DFT results

With r²SCAN, we obtain for a (100)-oriented GaCr4S8 surface (F-43m, No. 216) a DFT-r2SCAN adsorption energy of atomic hydrogen of -0.27 eV.
Calculations on Zr2SnC MAX phase (P63/mmc) with r2SCAN+rVV10 yield an E_form of -0.92 eV atom⁻¹.
With HSE, we obtain for Gd8Nb7VO32 (C2) a theoretical electronic band gap Eg with SOC included of 4.58 eV.
Calculations on the (100) surface of CeOs4Sb12 (Im-3) with r²SCAN yield an E_surf of 1.01 J m⁻².
Calculations on Mg2ZnS3 (Cmc2_1, No. 36) with G0W0@r2SCAN (with r2SCAN's spin-orbit coupling added) yield a theoretical minimum direct band gap (G0W0+SOC) of 4.91 eV and a theoretical Eg,dir − Eg (G0W0+SOC) of 0.00 eV.
Calculations on CoMn2O3 (P-3m1, No. 164) with r2SCAN+U yield an average volume per atom of 10.5 A^3/atom.
Calculations on Fe5Ni (Cmmm, No. 65) with r²SCAN yield a net magnetization of 2.45 μB per atom.
With r²SCAN, we obtain for the (001) surface of Y5Nb2O12 (P-1) an ionization potential (IP) of 4.09 eV.
With r²SCAN, we obtain for Ta2NiAs (P21/m) an incompressibility of 225 GPa.
With r²SCAN, we obtain for YThN2 (P4/mmm, No. 123) a net magnetization of 0.00 μB per atom.
With r2SCAN, against HSE06's band edges, we obtain for Mg in an interstitial position (Mg_{i}) in Al2Ge2O7 (C2/c, No. 15) a donor ionization energy ΔED from the conduction band edge of 1.44 eV and an ionization energy of the deepest defect level, measured from the nearer band edge of 1.44 eV.
With r²SCAN, we obtain for a (3-2-12)-oriented Lu3Pt4 surface (R-3, No. 148) an E_surf of 1.44 J m⁻².
Calculations on RbCO2N5 (Cc, No. 9) with r²SCAN yield an E_form of -0.14 eV atom⁻¹.
With r²SCAN, we obtain for HgZn4TeSe4 (Imm2, No. 44) a density of 6.02 g/cc, an E_hull (compound itself excluded from the hull) of 53 meV per atom and a cohesive energy of 2.54 eV atom⁻¹.
Calculations on defect chalcopyrite zinc aluminum selenide with G0W0 with spin-orbit coupling yield a theoretical electronic band gap of 3.80 eV. Measurements on it find a band gap of 3.68 eV (single crystal, 10 K, direct, from A exciton series limit, E||c, excitonic reflection spectra).
With HSE, we obtain for beta-BaMo2TeO9 a theoretical minimum direct band gap of 4.11 eV and a theoretical electronic band gap Eg with SOC included of 4.01 eV.